Simulation summary

At the r2SCAN on HSE06 geometries level, the oxygen–oxygen complex (O_{i}–O_{i}) in monoclinic hafnium oxide (P21/c) (charge +1, spin 1/2, about C1 symmetry, nucleus: O with 1 O at 1.37 Å and 3 Hf at 2.21 to 2.82 Å, part of the defect and with the most spin) (remark: the sign means little, as η is near 1) shows a C_Q(¹⁷O) of 13.4 MHz. At the HSE06 ΔSCF on r2SCAN geometries level, an O atom (neighbours Ga at 1.87 Å (which has 5 O), Ga at 1.99 Å (5 O), In at 2.08 Å (6 O); 2.54 Å from the defect) at interstitial H (charge -1; as H on metal; nearest metals In at 1.9 Å, In at 1.9 Å, Ga at 2.5 Å, Ga at 2.6 Å and In at 3.2 Å) in amorphous oxide of In and Ga in the atomic ratio 2:1 (remark: not checked against measurements; a learned potential made the glass; usually not the lowest form at this charge; includes a lasting rearrangement of the glass; without the cell's charged background, about 0.2 eV higher per unit of positive charge) shows an E_B(O 1s) − ⟨E_B(O 1s, defect-free film)⟩ of -0.52 eV. At the r2SCAN+rVV10 on rescaled rev-vdW-DF2 geometries level, O in place of one N atom 2.1 Å below the TiN(100) surface (remark: the same calculation in rev-vdW-DF2 missed its lab check on pure metals; run without spin, though it may be magnetic; reference state: run without spin, though it may be magnetic) shows an E_segr from a like site at 4.3 Å depth to this site (negative if exothermic) of 0.39 eV. According to ωB97M-V/SMD//B3LYP-D4, the second TS on the Si-N cleavage pathway for the reaction between H2F3⁻ and the silicon nitride model cluster Si(OH)3-NH2 (solvent: water) (3 further explicit waters, etchant at 1 mol/L, associative path; at this point: Si-N breaks) has a WBI(Si–N_leaving) of 0.12, an IAO partial charge of the central Si of 1.96 e and a net atomic charge of the leaving N from IAO population analysis of -0.85 e. According to HSE06 on r2SCAN geometries, an In atom (bonded to 5 O; to 6 O without the defect; 2.59 Å from the defect) at an O vacancy (charge +2; the missing O was bonded to 4 In; nearest metals In at 1.9 Å, In at 2.3 Å, In at 2.6 Å, In at 2.8 Å and In at 3.0 Å) in a-In2O3 (remark: such values missed their lab check, which had only other elements; a learned potential made the glass) has a QCC C_Q for In-115 of -169 MHz. According to rev-vdW-DF2, the reaction RhF6* + H* → RhF5* + HF* on Si-terminated MnP-type RhSi(011) (axes b < a < c) (remark: this method puts whole depositions too far uphill) has a reaction energy with each species adsorbed separately of -1.18 eV. At the transition-state theory on RPBE//r2SCAN+rVV10 level, the etch step (*Si)2GeF2 + HF(g) + H2O(g) → (*Si)GeF3 + *SiH + H2O(g) (HF breaking the Ge-Si back bond, with H2O as the proton's relay; once the site has reacted with 1 HF) on Si0.5Ge0.5(100)-2×1 capped with one H per dimer atom (at a site where one Ge atom starts bonded to F at 1.74, F at 1.76, Si at 2.39, Si at 2.39 Å, 1.22 nm² cell) (remark: r2SCAN+rVV10 missed its lab check on barriers; a lower path may exist; one random arrangement of the alloy) shows a common logarithm of the elementary-step rate constant in s⁻¹ at 25 °C, referenced to the adsorbed state of -19.2. According to harmonic transition-state theory on rev-vdW-DF2, *C2H5 → *CH3CH + *H over Ru(10-11) (remark: this method missed its lab check on barriers) has a log10(k_1/s⁻¹), forward step, T = 200 °C of 11.4, a log10(k_1/s⁻¹), forward step, T = 300 °C of 11.7, a log10(k_1/s⁻¹), forward step, T = 400 °C of 11.9 and a base-10 logarithm of the per-site reverse rate constant in s⁻¹ at 300 °C and unit coverages of 6.1. According to ωB97M-V//ωB97X-D3(BJ), the gas-phase dissociation CF3CH2⁻ → CH2=CF2 + F⁻ (parent molecule: 2,2,2-trifluoroethyl radical) (remark: not checked against measurements) has a dissociation energy at 0 K of 0.78 eV. At the r²SCAN level, a-In-Zn-O (In:Zn = 1:2) containing an H_i defect (156-atom sample no. 3) (remark: a learned potential made the glass; not checked against measurements; the RPA puts such levels lower in energy; the trap may ionise in a larger cell) shows a +1/-1 transition level depth below the conduction band edge, from the global-minimum site of each charge state of -0.90 eV. According to LAK on r2SCAN geometries, an O atom (bonded to 2 In and 1 Zn at 1.83 to 2.17 Å) in amorphous indium gallium zinc oxide with an atomic ratio of In:Ga:Zn = 2:1:1 (defect-free, quenched sample 1) (remark: such values missed their lab check; a learned potential made the glass) has a C_Q (e²qQ/h) of ¹⁷O of 4.44 MHz. At the PBEsol on r2SCAN geometries level, vacancy-mediated zinc diffusion in Ti5Si3 (pentatitanium trisilicide) (P63/mcm) (on Ti's site, paired with a vacancy of Ti, rich limits set by the pure elements or spontaneous vacancies, ignoring other compounds) (remark: the same calculation in r2SCAN missed its lab check; diffusion in real samples may be far faster) shows an activation energy of diffusion with equilibrium vacancies, Ti-rich of 5.31 eV and an activation energy of diffusion with equilibrium vacancies, Si-rich of 3.97 eV.